TlSn$_{2}$Br$_{5}$ (space group Pna2$_{1}$) / r2SCAN+rVV10 / magnetization M: 0.0 μB/atom
La$_{2}$CuGe$_{3}$ (space group P-6m2) / r²SCAN / elastic shear modulus: 38 GPa / elastic modulus: 97 GPa
LiLa$_{3}$Y$_{3}$Al$_{3}$Se$_{14}$ (space group P1) / r2SCAN+rVV10 / elastic shear modulus: 21 GPa / elastic modulus: 56 GPa
K7Mg6CdH8F13 (space group P-4m2), carriers: holes / HSE06 with spin-orbit coupling where it matters, at 300 K / hole density-of-states effective mass (HSE06): 0.49 m_0